{"compound": "Sn2ZrS4Se2", "space_group": "No. 156", "system": "-1.5% uniaxial strain along [11-20]", "method": "LDA", "computed band gap [eV]": 0.3}
{"compound": "MgCaRb2F6", "space_group": "No. 225", "method": "rev-vdW-DF2", "electron effective mass [m_e]": 0.48}
{"compound": "ordered TiGa0.5Al1.5", "space_group": "No. 65", "method": "MS-B86bl", "density of states within about 0.2 eV of the Fermi level [states/eV per atom]": 0.410}
{"compound": "ordered ZrS0.5Se0.5Te", "space_group": "No. 156", "system": "+0.8% uniaxial strain along [11-20]", "method": "r2SCAN+D3(BJ)", "volume [Å³/atom]": 27}
{"compound": "V2Ba2Se2OF2", "space_group": "No. 139", "system": "-1.5% uniaxial strain along [100]", "method": "SevenNet-0 (machine-learned potential)", "remark": "not the ground state", "lowest optical phonon at the zone centre (negative if imaginary) [cm⁻¹]": -210.8}
{"compound": "ordered Si0.1Ge0.9", "space_group": "No. 119", "system": "-1.6% uniaxial strain along [110]", "method": "r²SCAN", "lowest optical phonon at the zone centre (negative if imaginary) [cm⁻¹]": 66.22}
{"compound": "ordered Sn0.5Ge0.5", "space_group": "No. 12", "method": "HSEsol", "density of states within about 0.2 eV of the Fermi level [states/eV per atom]": 0.380, "mean Fermi velocity [10⁵ m/s]": 10.41}
{"compound": "Pb2RuCaO6", "space_group": "No. 148", "method": "HISS", "volume [Å³/atom]": 14}
{"compound": "Ga3N2As", "space_group": "No. 186", "method": "PBEsol", "remark": "without LO-TO splitting", "highest zone-center phonon [cm-1]": 618}
{"compound": "Mo2WRu3Ni6", "space_group": "C2/m", "method": "PBEsol", "bulk modulus [GPa]": 284}
{"compound": "W2SrBa2O9", "space_group": "No. 166", "system": "+2.25% shear strain between [1-100] and [0001]", "method": "r²SCAN", "energy relative to the unstrained cell [meV/atom]": 1.226, "shear stress [GPa]": 1.278}
{"compound": "TaZrBa2O6", "space_group": "No. 225", "system": "on the lattice of Ba2TiTaO6", "method": "mBEEF", "density of states within about 0.2 eV of the Fermi level [states/eV per atom]": 0.183}
{"compound": "AgRuTiY", "space_group": "No. 99", "method": "PBEsol", "computed band gap [eV]": 0.0}
{"compound": "LiNbO3-type MgTiO3", "space_group": "R3c", "experiment": "MgTiO3 (R-3): band gap = 3.7 eV (298 K)", "method": "DD-r2SCANH", "computed band gap [eV]": 5.8}
{"compound": "TaC", "space_group": "P-62m", "method": "WC", "computed band gap [eV]": 0.0}
{"compound": "ordered CsSn0.5Ge0.5FBr2", "space_group": "No. 6", "method": "PBEsol", "remark": "doubtful", "hole mass (harmonic mean over directions) [m_e]": 1.187}